Simulation summary

Within r2SCAN+rVV10 on rescaled r2SCAN geometries, B bound to the Al vacancy in intermetallic Ru2Al3 (space group I4/mmm, #139) (the lowest of the inequivalent Al sites) (remark: not checked against measurements) is found to have a log₁₀ cv for 50% B trapping at 100 °C (cv in vacancies per host atom) of -41.4, a log₁₀ cv for 50% B trapping at 400 °C (cv in vacancies per host atom) of -23.3 and a log₁₀ cv for 50% B trapping at 800 °C (cv in vacancies per host atom) of -14.9.

Within RPBE on rescaled r2SCAN geometries, B trapped at a vacancy of Mo in MoN (space group Pnma) (remark: not checked against measurements) is found to have a log₁₀ cv for 50% B trapping at 100 °C (cv in vacancies per host atom) of -31.2, a log₁₀ cv for 50% B trapping at 400 °C (cv in vacancies per host atom) of -17.2 and a log₁₀ cv for 50% B trapping at 800 °C (cv in vacancies per host atom) of -10.6.